First-principles data

Cs2HgF6 (Fm-3m) by DFT-PBEsol (remark: doubtful: the cells may be in different spin or electronic states, so their differences needn't come from the stated change) => DOS near EF (about ±0.2 eV) 1.117 states/eV per atom